DFT results

NiSi(010) surface step SiClI(ad) → SiCl(ad) + I(ad) (Ni/Si-terminated, cell edges b < a < c) / RPBE//rev-vdW-DF2 (remark: not checked against measurements) / energy change of the surface reaction, each species adsorbed on its own: -0.36 eV
cubic ordered Mg0.125Zn0.875Se (#216), H substitutional on Se, site 16e of an ordered alloy, neighbours 3×Zn and 1×Mg, ⟨d⟩ = 2.47 Å / r2SCAN with HSE06 band edges (remark: the host's gap may be too narrow; this method missed its lab check) / (+/−) thermodynamic transition level above the valence band edge: 2.02 eV / (+/−) thermodynamic transition level below the conduction band edge: 0.48 eV
non-crystalline In-Ga oxide of metal composition In:Ga = 1:1, O atom (bonded to 1 In and 2 Ga; 3.98 Å from the defect) at interstitial H (charge +1; as a hydroxyl; nearest metals Ga at 2.5 Å, In at 2.6 Å, In at 2.9 Å, Ga at 3.1 Å and Ga at 3.2 Å) / DFT (r2SCAN) (remark: not checked against measurements; a learned potential made the glass; without the cell's charged background, about 0.2 eV higher per unit of positive charge; with the core hole its sign may differ) / O 1s binding energy shift in the initial-state approximation, relative to the O mean in the pristine film: 0.16 eV / initial-state O 1s core-level binding energy shift relative to the same atom in the defect-free structure: 0.04 eV
non-crystalline In-Zn oxide of metal composition In:Zn = 1:3, O atom (bonded to 3 In and 1 Zn; 2.75 Å from the defect) at interstitial H (charge +1; as a hydroxyl; nearest metals Zn at 2.2 Å, Zn at 2.5 Å, In at 2.7 Å, In at 2.8 Å and Zn at 2.8 Å) / DFT (r2SCAN) (remark: such values missed their lab check; a learned potential made the glass) / oxygen-17 quadrupolar coupling C_Q: 2.11 MHz / quadrupolar asymmetry parameter η_Q: 0.83
aqueous conversion of [TiO(C4H6O5)(H2O)4]²⁺ (distorted octahedral, singlet, ligand bound by 1 carboxyl O, protonated at alcohol O and carboxyl O ×2) to [Ti(C4H5O5)(OH)(H2O)4]²⁺ (octahedral, singlet, ligand bound by 1 alcohol O, protonated at carboxyl O ×2), balanced by liquid water; ligand, in any protonation state: L-malate / ωB97M-V/SMD//B3LYP-D4 with no outer waters (remark: not checked against measurements) / change in standard Gibbs free energy at 25 °C: -12.3 kJ mol⁻¹
Ru in place of Al at the NiAl(110)/2L graphene coincidence interface, a single solute atom per 1.04 nm², 9:20 in-plane cell ratio, misoriented by 30°, graphene strained 0.8%/-1.2% / r2SCAN+rVV10 (remark: not checked against measurements; an idealized interface, with no sites tried inside the graphene) / solute binding energy at the most stable site relative to a substitutional site in bulk NiAl, negative if bound: -0.04 eV
a-In–Ga–Zn–O with cation ratio In:Ga:Zn = 1:2:1, O atom (bonded to 3 In and 1 Ga; to 2 In and 1 Ga without the defect; 3.14 Å from the defect) at an O vacancy holding one H (charge +1; as H on metal; the missing O was bonded to 2 In, 1 Ga and 1 Zn; nearest metals Zn at 2.0 Å, In at 2.2 Å, In at 2.3 Å, Ga at 2.5 Å and In at 3.3 Å) / LAK on r2SCAN geometries (remark: such values missed their lab check; a learned potential made the glass; the sign means little, as η is near 1) / oxygen-17 quadrupolar coupling C_Q: -2.34 MHz
Si0.5Ge0.5(100)-(2×1) slab with every dimer atom bonded to a single Cl, etch step Cl(g) → Cl (on its neighbour Si), with none of the surface's bonds parted (the first reaction of Cl• near the Si-Si back bond of (*Ge)(*GeCl)(*Si)SiCl), A = 1.22 nm² per surface cell / HSE06-D3(BJ)//r2SCAN+rVV10 with a ωB97M-V cluster correction (remark: not checked against measurements; one random arrangement of the alloy; without the halogen atom's spin-orbit coupling) / reactant adsorption energy before reaction (negative means binding): -0.20 eV